DFT results

HSE12s run on Zn4AuCa5 [P4/mmm, #123], Vac_Zn× defect (site 1 of 2), cell size N_atoms = 40 finished: electronic density of states near the Fermi level (within about 0.4 eV) = 0.589 states/eV per atom
HSE06 run on DyFeSi [P4/nmm] finished: electronic density of states near the Fermi level (within about 0.4 eV) = 0.990 states/eV per atom, spin polarization ratio near the Fermi energy = -75.95 %, maximum local spin moment = 4.748 μB
r2SCAN+SOC run on AgPd3Ca2Sb4 [P-4m2, #115], Ca_Pd× defect (5-fold site), cell size N_atoms = 30 finished: electronic density of states near the Fermi level (within about 0.4 eV) = 0.392 states/eV per atom
r2SCAN run on Ru3TaSi2 [P4/mmm, #123], Ta_Ru× defect (14-fold site), cell size N_atoms = 24 finished: electronic density of states near the Fermi level (within about 0.4 eV) = 0.536 states/eV per atom
rev-vdW-DF2 run on Mo4W2C5Si [P3m1, #156], Sn_Si defect, 1 out of 4 finished: electronic density of states near the Fermi level (within about 0.4 eV) = 0.404 states/eV per atom
PBEsol run on GaIr2Sr2Si [P4mm, #99], Ar_i× defect, cell size N_atoms = 24 finished: electronic density of states near the Fermi level (within about 0.4 eV) = 0.467 states/eV per atom
r2SCAN run on MnFeCoNi [I-4m2] finished: electronic density of states near the Fermi level (within about 0.4 eV) = 0.958 states/eV per atom, spin polarization ratio near the Fermi energy = -42.68 %, maximum local spin moment = 3.272 μB
PBEsol run on Ni3Pt2 [I4/mmm, #139], Cu_Pt defect, 1 out of 10 finished: electronic density of states near the Fermi level (within about 0.4 eV) = 1.502 states/eV per atom, spin polarization ratio near the Fermi energy = -43.50 %, cell spin magnetic moment = 11.43 μB, maximum local spin moment = 0.709 μB
HISS run on CuAl2-type NiTa2, Ru_Ni defect, 1 out of 8 finished: electronic density of states near the Fermi level (within about 0.4 eV) = 0.629 states/eV per atom
r2SCAN+SOC run on AgCuTiF8 [P3m1, #156] finished: electronic density of states near the Fermi level (within about 0.4 eV) = 0.154 states/eV per atom, maximum local spin moment = 0.823 μB, maximum absolute m_orb over all atomic sites = 0.004 μB
HSE06 run on Nb2Ta2HfC5 [R-3m, #166] finished: electronic density of states near the Fermi level (within about 0.4 eV) = 0.241 states/eV per atom
LDA run on ZnY6Te3S2 [C2/m, #12], Se_S defect, 1 out of 6 finished: electronic density of states near the Fermi level (within about 0.4 eV) = 0.447 states/eV per atom
PBEsol run on Nb6O [C2/m, #12], C_O defect, 1 out of 4 finished: electronic density of states near the Fermi level (within about 0.4 eV) = 0.749 states/eV per atom
v2-sregTM run on A15 PtTa3 finished: electronic density of states near the Fermi level (within about 0.4 eV) = 0.997 states/eV per atom
HSE06 run on Co4Ir2TaTi [Pmm2, #25] finished: electronic density of states near the Fermi level (within about 0.4 eV) = 0.340 states/eV per atom
LDA run on Al6Te5Se3 [Pm] finished: electronic density of states near the Fermi level (within about 0.4 eV) = 0.195 states/eV per atom
r2SCAN-L run on δ-chromium metal finished: electronic density of states near the Fermi level (within about 0.4 eV) = 0.807 states/eV per atom
BEEF-vdW run on PdScSi [P31m, #157], Sc_i× defect, cell size N_atoms = 27 finished: electronic density of states near the Fermi level (within about 0.4 eV) = 0.466 states/eV per atom
r2SCAN run on Fe9AlSi6 [Amm2, #38], dopants on nearby sites finished: electronic density of states near the Fermi level (within about 0.4 eV) = 0.577 states/eV per atom, spin polarization ratio near the Fermi energy = -50.44 %, maximum local spin moment = 2.411 μB
BEEF-vdW run on InNbHfC [P-3m1, #164], Vac_C× defect (next to 6 Nb), cell size N_atoms = 32 finished: electronic density of states near the Fermi level (within about 0.4 eV) = 0.515 states/eV per atom
PBEsol run on Ag2Au5Mg [C2/m, #12], Cd_Mg defect, 1 out of 4 finished: electronic density of states near the Fermi level (within about 0.4 eV) = 0.280 states/eV per atom
PBEsol run on TiVMo2N4 [P-6m2], C substituting for N (next to 3 Mo and 3 V), 1 in 16 finished: electronic density of states near the Fermi level (within about 0.4 eV) = 0.397 states/eV per atom
r2SCAN run on Fe3MnSe4 [P-42m, #111] (remark: doubtful: the cells may be in different spin or electronic states, so their differences needn't come from the stated change) finished: electronic density of states near the Fermi level (within about 0.4 eV) = 0.756 states/eV per atom, spin polarization ratio near the Fermi energy = 29.72 %
HISS run on Sn2Co2CuAg3 [R-3m, #166], Cu_Co× defect, cell size N_atoms = 32 finished: electronic density of states near the Fermi level (within about 0.4 eV) = 0.208 states/eV per atom, spin polarization ratio near the Fermi energy = -12.71 %
r2SCAN-L run on SnZrMoHfSe8 [P-1, #2] finished: electronic density of states near the Fermi level (within about 0.4 eV) = 0.447 states/eV per atom
rVV10 run on Ta5Pt3 [Cmmm] finished: electronic density of states near the Fermi level (within about 0.4 eV) = 0.774 states/eV per atom
PBEsol run on ScMn3Ni8 [P3m1], Fe substituting for Mn (next to 3 Mn, 12 Ni and 1 Sc), 1 in 9 finished: electronic density of states near the Fermi level (within about 0.4 eV) = 0.969 states/eV per atom, spin polarization ratio near the Fermi energy = -37.93 %, cell spin magnetic moment = 42.3 μB, maximum local spin moment = 3.649 μB
PBEsol+SOC run on B2 VRu [Pm-3m] finished: electronic density of states near the Fermi level (within about 0.4 eV) = 1.631 states/eV per atom
HSE06 run on Zr6AuSn [Pm-3], Ga substituting for Sn, 1 in 4 finished: electronic density of states near the Fermi level (within about 0.4 eV) = 0.647 states/eV per atom
PBEsol run on Ti2RuRhCo2Al2 [P-4m2] finished: electronic density of states near the Fermi level (within about 0.4 eV) = 0.551 states/eV per atom, maximum local spin moment = 0.000 μB
PBEsol run on Cu3Ni [I4/mmm, #139] finished: electronic density of states near the Fermi level (within about 0.4 eV) = 0.612 states/eV per atom
r2SCAN run on Cu3Au-type InPt3, Ca_In defect, 1 out of 8 finished: electronic density of states near the Fermi level (within about 0.4 eV) = 0.687 states/eV per atom